Simulation summary

With r2SCAN, we obtain for diffusion of the pair of substitutional S and a vacancy on Ni sites along the coincidence interface of NiAl(110) with Si-terminated 3C-SiC(111) (commensurate 10:14 interface supercell, rotated 10.9°, SiC strained 1.4%/-0.6%) (remark: this method missed its lab check; an idealized interface) a defect segregation energy with respect to bulk NiAl (negative = bound) of -2.70 eV.